Calculations on ZrSe2 [R-3m] with HSEsol yield a calculated band gap Eg of 0.9 eV. In experiments on ZrSe2 (1T, P-3m1), the band gap is 1.1 eV. With MGGAC, we obtain for Hf2Ti2O [P4/mmm, tetragonal] (+1% uniaxial strain along [110]) a calculated band gap Eg of 0.0 eV.